{"compound": "SrPtIn", "system": "(001) film, about 14 Å thick (on the ordered crystal's own axes)", "method": "HISS", "D(E) averaged from about 0.2 eV below to about 0.2 eV above EF [states/eV per atom]": 0.407}
{"compound": "orthorhombic SrCaInN (strontium calcium indium nitride)", "space_group": "No. 63", "system": "(110) surface plane, 10.6-Å-thick slab", "method": "BLYP", "D(E) averaged from about 0.2 eV below to about 0.2 eV above EF [states/eV per atom]": 0.341}
{"compound": "CaScNi2Al4", "space_group": "Amm2", "system": "(010) surface, 8.0 Å film", "method": "PBEsol", "D(E) averaged from about 0.2 eV below to about 0.2 eV above EF [states/eV per atom]": 0.627}
{"compound": "hexagonal Zr2TiNbN4 (zirconium titanium niobium nitride)", "space_group": "No. 187", "method": "PBEsol", "D(E) averaged from about 0.2 eV below to about 0.2 eV above EF [states/eV per atom]": 0.410, "G_Hill [GPa]": 153.3, "E_VRH [GPa]": 390.1, "elastic tensor component C11 [GPa]": 518.2, "elastic tensor component C12 [GPa]": 169.0, "elastic tensor component C13 [GPa]": 152.8}